Calculated properties

Al5SbAs4 (space group R3m); PBE+D3; calculated smallest direct gap 0.764 eV
TaNb5N6 (space group C2/m); DFT (PBE); calculated band gap 0.0 eV